Calculations on the initial uptake of tricarbonyl(trimethylenemethane)ruthenium after the inhibitor acetic acid (100 Pa; a layer with a one-molecule gap in each cell wherever it stays) on clean Ru(0001) vs. amorphous HfO2 with 6.7 OH/nm² (precursor at 10 Pa) with transition-state theory on rev-vdW-DF2//r²SCAN+rVV10 (no better than guessing on published processes) (remark: this method missed its lab check on sticking probabilities; first steps on ideal surfaces, not a film's selectivity; one patch of a glass that a learned potential made; this approach missed its lab check on selectivity; uptake on HfO2 may be too high; uptake on Ru(0001) is rough) yield a log10 of the uptake selectivity for Ru(0001) over HfO2 (ratio of rates) at 250 °C of -4.5 and a log10 of the uptake selectivity for Ru(0001) over HfO2 (ratio of rates) at 350 °C of -3.9.
Calculations on wurtzite AlN with Zn on 12.5% of the cation sites and compensating vacancies on 4.17% of the N sites (stress-free, one quasi-random Al42Zn6N46 cell) with DFT (LDA) yield a static k value perpendicular to the c-axis at fixed strain of 8.29 and an ε∥(0) for E ∥ c at fixed strain of 10.02.
With scalar-relativistic r²SCAN, we obtain for an isolated system of one neutral helium atom and one neutral iron atom (lowest electronic state found, classical scattering by the repulsive part of the potential, Fe striking He at rest, by laboratory energy) (remark: not checked against measurements) a nuclear stopping cross section at 1495 eV of 213 eV Å², a nuclear stopping cross section at 4486 eV of 310 eV Å², a nuclear stopping cross section at 14952 eV of 412 eV Å² and a nuclear stopping cross section at 44857 eV of 426 eV Å².
Calculations on the gas-phase reaction [InHMe2]2 → 2 InHMe2 with CCSD(T)//PBE0-D3(BJ) (remark: not checked against measurements) yield an enthalpy change of dissociation at 298 K of 99.3 kJ/mol.
Calculations on an isolated system of one neutral beryllium atom and one neutral cesium atom (lowest electronic state found, relative to the separate atoms) with scalar-relativistic PBE0 (remark: not checked against measurements) yield an interaction energy at a separation of 1.5 Å of 10.65 eV, an interaction energy at a separation of 1.6 Å of 7.732 eV, an interaction energy at a separation of 1.8 Å of 4.425 eV, an interaction energy at a separation of 2 Å of 2.905 eV, an interaction energy at a separation of 2.2 Å of 1.756 eV and an interaction energy at a separation of 2.4 Å of 0.963 eV.
Calculations on a Ga atom (with a share of the trapped electrons; neighbours O at 1.85, 1.89 and 1.95 Å; nearest metal Ga at 2.54 Å; 2.38 Å from the defect) at interstitial H (charge -1; as a hydroxyl; nearest metals Ga at 2.4 Å, In at 2.7 Å, In at 2.8 Å, Ga at 3.1 Å and Zn at 3.4 Å) in amorphous In-Ga-Zn oxide (In:Ga:Zn = 1:3:2) with DFT (r2SCAN) (remark: a learned potential made the glass; metals trap two of the electrons, and in HSE06 such forms are almost never as stable as charge +1) yield a number of s electrons gained within the atom's sphere on introducing the defect of 0.07.
With optB88-vdW//rev-vdW-DF2, we obtain for the reaction Al(N(CH3)2)(CH3)2* → Al(N(CH3)2)(CH3)* + CH3* on Mo(111) (remark: the same calculation in rev-vdW-DF2 missed its lab check; the saddle has no imaginary mode on a rigid slab) an activation energy (Ea) relative to the adsorbed reactant state of 0.50 eV and a transition-state energy relative to the gas-phase reactant of -2.94 eV.
With RPBE//rev-vdW-DF2, we obtain for SiH2 on tetragonal WSi2(112) with Si termination (remark: the same calculation in rev-vdW-DF2 missed its lab check) a formation energy relative to SiH4(g) and H2(g) of -0.29 eV.
With rev-vdW-DF2 with HSE06 band edges, we obtain for a Sb-on-Ba substitution (Sb_Ba) in tetragonal BaTiO3 (with the pure elements as reservoirs) (remark: the perfect host is probably unstable at 0 K; not checked against measurements) a formation energy for EF in the middle of the band gap of 3.92 eV and a lowest-formation-energy charge state at midgap of 1 e.
Calculations on the In–vacancy complex (In_Zn–V_Zn) in wurtzite ZnO (charge -1, atom: O with 2 Zn at 1.91 Å and 1 In at 1.99 Å, 2.0 Å from the defect) with HSE06 ΔSCF on r²SCAN geometries (remark: such values missed their lab check) yield an O 1s core-level shift relative to the perfect crystal of -0.92 eV.
With DFT (r2SCAN), we obtain for the inclusion of four cubically stacked layers on (0001) in Mg (P63/mmc) (both faces together) (remark: not checked against measurements) a planar fault energy of 112 mJ/m² and an unrelaxed fault energy of 111 mJ/m².
With ωB97M-V//ωB97X-D3(BJ), we obtain for dissociative electron attachment to gas-phase MoO2FCl yielding MoOFCl⁻ + O (remark: not checked against measurements; unsure, as CCSD(T) disagrees) a 0 K thermochemical threshold energy of 3.92 eV.